First-principles data

According to r2SCAN+U, Ca3Fe4V6O24 (P-1, triclinic) has a magnetic moment of 0.00 μB/atom.

According to r²SCAN, CsLiRe2O8 (P-3m1, trigonal) has a calculated lowest direct energy gap with spin–orbit effects of 4.69 eV.

According to r2SCAN+U, BaFeRhO6 (P312, trigonal) has a bulk modulus K of 96 GPa.

According to r2SCAN+U, MnInZrF7 (Cmcm) has a splitting between the top valence band and the next same-spin band of 0.00 eV.

At the r2SCAN+rVV10 level, Y6Sn2SbSe3 (C2/m, monoclinic) shows an absorption cross section per unit volume of a small sphere in water from 400 to 700 nm of 16 μm²/μm³ and an absorption cross section per unit volume of a small sphere in water from 700 to 1350 nm of 7.5 μm²/μm³.

At the r²SCAN level, PuRhHg (Cmcm, orthorhombic) shows a ρλ along the worst axis of 37.4 ×10⁻¹⁶ Ω m².

According to r2SCAN+U, NaLi2NpBr6 (R3, rhombohedral) has a ΔE_hull of 38 meV/atom and a calculated density of 4.37 g/cc.

At the r2SCAN+U level, Ca5Cu2Rh2O12 (P1, triclinic) shows a n(Cu 3d) per atom summed over filled states of 9.2, a copper 3d band centre (filled states only, valence band top at zero) of -3.84 eV, a n(Rh 4d) per atom summed over filled states of 6.7, a rhodium 4d band centre (filled states only, valence band top at zero) of -4.26 eV, a n(O 2p) per atom summed over filled states of 5.1 and an oxygen 2p band centre (filled states only, valence band top at zero) of -2.79 eV.

According to r2SCAN+rVV10, Ag2BeSnSe4 (I-42m, tetragonal) has a bulk modulus divided by modulus of rigidity of 3.44, a v_l of 3.81 km/s, a transverse speed of sound of 1.74 km/s, a Debye sound velocity v_D of 1.96 km/s, a Debye temp. of 202 K and a glass limit of κ_lat of 0.49 W/(m K).

According to r²SCAN, CaHf2N3 (Immm, orthorhombic) has a λ_dip (reflectance) of 560 nm and a reflectance at the dip of 19 %.

At the r²SCAN level, Hf4AuIn (P4/mmm, tetragonal) shows a formation enthalpy of -0.33 eV/atom.

At the r²SCAN level, NbCoNiPt (Pmmm, orthorhombic) shows a Co spin moment magnitude (with SOC) of 1.13 μB.